Simulation summary

Calculations on zirconium-site vanadium in baddeleyite (zirconia) (defect charge of +1) with r2SCAN (remark: such values missed their lab check, which had only other elements) yield an initial-state chemical shift of the zirconium 3d binding energy for one atom 3.2 Å from the centre of the defect, referenced to the perfect lattice of 0.20 eV, an initial-state chemical shift of the zirconium 3d binding energy for one atom 3.4 Å from the centre of the defect, referenced to the perfect lattice of 0.22 eV, a Zr 3d binding energy shift from the defect-free crystal in the initial-state approximation, for one atom 3.5 Å from the defect centre (lower value of 2 site types at this distance) of 0.07 eV, an initial-state ΔE_B(Zr 3d) w.r.t. perfect crystal (one atom at r = 3.5 Å from defect center, higher-valued of 2 site types at this r) of 0.15 eV, an initial-state Zr 3d core-level binding-energy shift relative to the perfect crystal, averaged over 2 atoms 3.6 Å from the defect center of 0.07 eV and an initial-state chemical shift of the zirconium 3d binding energy for one atom 3.8 Å from the centre of the defect, referenced to the perfect lattice of 0.37 eV.
Calculations on the (Si_Hf + O_i) complex in ordered Hf0.5Zr0.5O2 (Pc, monoclinic) (polar orthorhombic, layer-by-layer Hf/Zr ordering on (001), defect charge 0) with r2SCAN (remark: such values missed their lab check, which had only other elements) yield an initial-state Zr 3d core-level binding-energy shift relative to the perfect crystal, averaged over 2 atoms 3.5 Å from the defect center of -0.12 eV, a Hf 4f binding energy shift from the defect-free crystal in the initial-state approximation, for one atom 3.6 Å from the defect centre (lower value of 2 site types at this distance) of -0.34 eV, an initial-state ΔE_B(Hf 4f) w.r.t. perfect crystal (one atom at r = 3.6 Å from defect center, higher-valued of 2 site types at this r) of -0.04 eV and an initial-state chemical shift of the zirconium 3d binding energy for one atom 3.6 Å from the centre of the defect, referenced to the perfect lattice of 0.21 eV.